DFT results

At the r2SCAN level, SrY2Ga2O5S2 (space group I4/mmm) shows an electronic permittivity by r2SCAN of 5.05.
At the r2SCAN level, Ti3Cu4Sn4 (space group I-42m) shows an electronic permittivity by r2SCAN of 33.39.
According to r2SCAN, rhombohedral F6 Pb4 S1 (space group R-3m) has an electronic permittivity by r2SCAN of 4.47.
At the r2SCAN level, monoclinic Al1 Ba1 Ga1 Mg2 N4 (space group P2/m) shows an electronic permittivity by r2SCAN of 5.45.
At the r2SCAN level, rhombohedral lithium indium oxide (space group R-3m) shows an electronic permittivity by r2SCAN of 3.79.
At the r2SCAN level, tetragonal Cs2 K5 Sb1 Te2 (space group I4/mmm) shows an electronic permittivity by r2SCAN of 4.34.
At the r2SCAN level, tetragonal Al2 As4 Cd1 Sn1 (space group I-4) shows an electronic permittivity by r2SCAN of 10.47.
At the r2SCAN level, tetragonal F4 S3 Zn5 (space group P-4m2) shows an electronic permittivity by r2SCAN of 3.90.